Ag [Fm-3m], Ca on Ag's site at the top of the slip by 1/6[11-2] on (111) by r²SCAN → calcium Bader net charge at the nearest site to the fault plane 1.36 e, nearest-neighbor distance of Ca on the site nearest the fault plane 2.929 angstrom, QTAIM charge of Ca at a site remote from the fault 1.35 e, Ca nearest-neighbour distance far from the fault plane 2.968 angstrom, relaxation volume far from the fault 10.3 Å^3
cadmium(II) telluride [F-43m, #216], Ca substituting for Cd at the (111) coherent twin boundary, rotational twin, defect charge q = 0 by r²SCAN → calcium Bader net charge at the nearest site to the fault plane 1.47 e, nearest-neighbor distance of Ca on the site nearest the fault plane 3.019 angstrom, QTAIM charge of Ca at a site remote from the fault 1.47 e, Ca nearest-neighbour distance far from the fault plane 3.018 angstrom, relaxation volume far from the fault 16.9 Å^3